First-principles data

* fluorite-type F2Sr: HSE06@PBE computed direct band gap 9.206 eV
* MoNa2O4 [I4_1/amd], oxygen-site fluorine, on 1 of 16 sublattice sites: PBE total spin magnetic moment of the cell 1 μ_B, maximum atom-resolved spin moment 0.834 μ_B
* ordered PtGe0.5Si0.5 (100) [Pmma], t_film = 7.5 Å: PBE surface energy per unit area 0.62 J/m2
* ordered In0.5Ga0.5S [R3m]: PET-OMAD-S+D3(BJ) (machine-learned potential) ΔHf -0.63 eV/atom
* rutile O2V: PBE (remark: doubtful) electronic DOS in a window of about ±0.2 eV centered on the Fermi energy 0.798 states/eV per atom
* ordered In0.5Al0.5Sb [P3m1]: PBEsol computed largest spacing between adjacent energy levels near the Fermi level 0.347 eV, computed E_LUMO − E_HOMO 0.347 eV
* BN, sheet: PBE+D3 VBM depth below vacuum 5.93 eV
* Mn2CoPd [P4/mmm], (110) surface, 6.2 Å film: r²SCAN electronic DOS in a window of about ±0.2 eV centered on the Fermi energy 0.549 states/eV per atom, spin polarisation near the Fermi level -2.69 %, maximum atom-resolved spin moment 3.974 μ_B
* AsCa2Mg4N3 [Cm]: PBE transverse elastic wave velocity in the polycrystal 3.786 km/s, Debye temperature from elastic constants 498.4 K
* ordered NiSe0.5S0.5 (11-20) [P-6m2], t_film = 3.6 Å: PBE surface energy per unit area 0.09 J/m2
* In2N5Y3 (11-20) [R-3m], t_film = 6.9 Å: PBE electron affinity 3.08 eV
* Cl3GeI3Tl2 [R3m]: PET-OMat-S (machine-learned potential) mean atomic volume 37.2 Å^3/atom
* SSeW [P-3m1], 2D sheet, thickness of 4 layers: r2SCAN+D3(BJ) electron affinity 3.58 eV
* ordered GaP0.2As0.8 [Cm], neutral phosphorus on the gallium site (site 5 of 5), calculated in a cell of 30 atoms: PBE+D3(BJ) total spin magnetic moment of the cell 0.001 μ_B, maximum atom-resolved spin moment 0.000 μ_B
* AlO3Sc (11-20) [R-3], t_film = 7.6 Å: PBE surface energy per unit area 1.40 J/m2
* CoCuSi4 (11-20) [R-3m], t_film = 3.9 Å: PBE surface energy per unit area 1.18 J/m2
* CdHgSSe [P3m1]: Stillinger-Weber (force field) mean atomic volume 26.4 Å^3/atom
* ordered Ge1.5Si1.5N4 [P-6], nitrogen-site oxygen (next to 1 Ge and 2 Si), on 1 of 24 sublattice sites: revPBE (remark: doubtful: it includes the strain energy of another functional's geometry) substitution energy 0.06 eV
* CoCu2 (110) [C2/m], t_film = 7.1 Å: PBEsol net magnetization 0.55 μ_B/atom
* BCoNi (010) [Ima2], t_film = 9.9 Å: LDA computed Eg 0.00 eV
* AlBAs2 [R3m], (11-20) surface, 9.3 Å film: PET-OMat-S (machine-learned potential) surface energy per unit area 0.53 J/m2
* Ag4Al3GaSe4Te4 [C2]: PBE reciprocal of the direction-averaged inverse hole effective mass 0.260 mₑ
* SrRuO3 [Cmcm]: optB88-vdW electronic DOS in a window of about ±0.4 eV centered on the Fermi energy 0.685 states/eV per atom
* BrPTi [Pmmn]: LDA electronic DOS in a window of about ±0.2 eV centered on the Fermi energy 0.218 states/eV per atom